{"compound": "YRu2P2", "space_group": "I4/mmm", "system": "wavelength: 633, thickness: 10", "method": "DFT (PBEsol)", "chroma C*": 4, "solar-weighted absorptance of a planar surface [%]": 48, "visible light transmittance of a 10 nm thick film [%]": 30, "spectral width of the hyperbolic region [eV]": 0.00}
{"compound": "CoSn", "space_group": "P6/mmm", "method": "r2SCAN meta-GGA", "chroma C*": 5, "CIELAB lightness": 69, "CIE a*": -4, "colour coordinate b*": 4, "smallest eigenvalue of the plasma frequency tensor [eV]": 1.84, "solar-weighted absorptance of a planar surface [%]": 48}